DFT results

HISS predicts that an O vacancy near the SiO$_2$/polar-GaN interfaces (3.0 Å into the amorphous SiO2 from interface 1, the Ga face, (0001), of GaN against SiO2, total charge 0, reaction: among the atoms of Si-Si + a free H atom, a step that breaks Ga-O and forms Si-H) (remark: one path at one site in one model; not checked against measurements) has a final-state energy referenced to the neutral site and a free hydrogen atom of -1.74 eV.